First-principles data

GaAlAsSb in P3m1 | DFT-LDA (remark: without LO-TO splitting) | maximum zone-center phonon frequency (no LO-TO splitting): 330 cm⁻¹
LaNaOS in P4/nmm | GGA-PBE | formation energy: -2.3 eV per atom
Sb3B5N8 in #156 | DFT-LDA | electronic density of states near the Fermi level (within about 0.4 eV): 0.082 states/eV per atom
KLiO8I2 in R-3m, at 2.5 GPa | GGA-PBEsol | average volume per atom: 15 Å3/atom